DFT results

When an O atom (bonded to 2 Ga and 1 Zn at 1.87 to 1.91 Å) in low-density amorphous InGaZnO<sub>4</sub> (4.75 g/cm³) (undefected host, quenched structure no. 5) is calculated with DFT (r2SCAN) (remark: such values missed their lab check; a learned potential made the glass), the nuclear quadrupole coupling constant C_Q of ¹⁷O is 5.89 MHz and the electric-field-gradient (EFG) asymmetry η is 0.28.